| compound | symmetry | method | result |
|---|---|---|---|
| rhombohedral PtNi2Ge4 | R-3m | DFT (PBEsol) | elastic constant C33 284.0 GPa; elastic constant C44 60.54 GPa; ν_VRH 0.331; longitudinal wave speed cL in a polycrystal 4.746 km s⁻¹; speed of sound (shear waves, polycrystal) 2.385 km s⁻¹; θD from elastic constants 321.8 K |
| tetragonal BaTiN2 | P4/nmm | optPBE-vdW | elastic constant C33 132.2 GPa; elastic constant C44 35.94 GPa; ν_VRH 0.305; longitudinal wave speed cL in a polycrystal 5.554 km s⁻¹; speed of sound (shear waves, polycrystal) 2.942 km s⁻¹; θD from elastic constants 386.8 K |
| rhombohedral SrC6 | R-3m | DFT (LDA) | elastic constant C33 128.0 GPa; elastic constant C44 17.51 GPa; ν_VRH 0.242 |
| RhPt3Zn4 | P4/mmm | DFT (PBEsol) | elastic constant C33 238.2 GPa; elastic constant C44 104.3 GPa; ν_VRH 0.371; longitudinal wave speed cL in a polycrystal 4.420 km s⁻¹; speed of sound (shear waves, polycrystal) 2.001 km s⁻¹; θD from elastic constants 280.9 K |
| tetragonal Ta2W2Mo | I4mm | hybrid DFT (HSE06) | elastic constant C33 442.4 GPa; elastic constant C44 84.47 GPa; ν_VRH 0.333; longitudinal wave speed cL in a polycrystal 4.926 km s⁻¹; speed of sound (shear waves, polycrystal) 2.463 km s⁻¹; θD from elastic constants 323.2 K |
| trigonal CrTiWN3 | P3m1 | hybrid DFT (HSE06) | elastic constant C33 842.5 GPa; elastic constant C44 204.8 GPa; ν_VRH 0.219; longitudinal wave speed cL in a polycrystal 8.305 km s⁻¹; speed of sound (shear waves, polycrystal) 4.982 km s⁻¹; θD from elastic constants 784.1 K |
| SnGeTe3 | P-31m | rVV10 | elastic constant C33 39.02 GPa; elastic constant C44 5.77 GPa; ν_VRH 0.362 |
| tetragonal Y2Sc2Sn2N | I4/mmm | DFT (PBEsol) | elastic constant C33 166.9 GPa; elastic constant C44 30.93 GPa; ν_VRH 0.259; longitudinal wave speed cL in a polycrystal 5.209 km s⁻¹; speed of sound (shear waves, polycrystal) 2.972 km s⁻¹; θD from elastic constants 353.3 K |
| rhombohedral Al2SnI6 | R3 | rVV10 | elastic constant C33 21.67 GPa; elastic constant C44 5.10 GPa; highest phonon frequency at q = 0 for the cell used in the calculation 436.8 cm⁻¹; ν_VRH 0.295 |
| Hf4Al2CF | P-3m1 | DFT (PBEsol) | elastic constant C33 156.1 GPa; elastic constant C44 64.26 GPa; ν_VRH 0.268; longitudinal wave speed cL in a polycrystal 4.567 km s⁻¹; speed of sound (shear waves, polycrystal) 2.570 km s⁻¹; θD from elastic constants 335.6 K |
| tetragonal V3S2 | I4/mmm | r²SCAN+D3(BJ) | elastic constant C33 67.96 GPa; elastic constant C44 29.58 GPa; ν_VRH 0.202 |
| rhombohedral SrBi2ZrO6 | R-3 | DFT (PBEsol) | elastic constant C33 117.7 GPa; elastic constant C44 39.45 GPa; ν_VRH 0.268; longitudinal wave speed cL in a polycrystal 4.291 km s⁻¹; speed of sound (shear waves, polycrystal) 2.415 km s⁻¹; θD from elastic constants 316.8 K |
| MgSnO3 | R32 | DFT (r2SCAN) | elastic constant C33 285.1 GPa; elastic constant C44 87.44 GPa; ν_VRH 0.278; longitudinal wave speed cL in a polycrystal 7.131 km s⁻¹; speed of sound (shear waves, polycrystal) 3.952 km s⁻¹; θD from elastic constants 585.0 K |
| tetragonal K2CdTiO4 | I-4 | DFT (PBEsol) | elastic constant C33 38.22 GPa; elastic constant C44 23.42 GPa; ν_VRH 0.370; longitudinal wave speed cL in a polycrystal 4.089 km s⁻¹; speed of sound (shear waves, polycrystal) 1.859 km s⁻¹; θD from elastic constants 241.2 K |
| tetragonal SrTaIr | P4/nmm | DFT (PBEsol) | elastic constant C33 52.10 GPa; elastic constant C44 27.82 GPa; Drude ħω_p (rms average over x, y and z) 3.894 eV; ħω_p,ab 4.650 eV; c-axis unscreened plasma energy 1.495 eV; bulk resistivity × MFP, directional mean 15.64 10⁻¹⁶ Ω m² |
| tetragonal CdHgTe2 | I-42d | DFT (r2SCAN) | elastic constant C33 51.47 GPa; elastic constant C44 19.94 GPa; ν_VRH 0.345; longitudinal wave speed cL in a polycrystal 2.974 km s⁻¹; speed of sound (shear waves, polycrystal) 1.445 km s⁻¹; θD from elastic constants 147.2 K |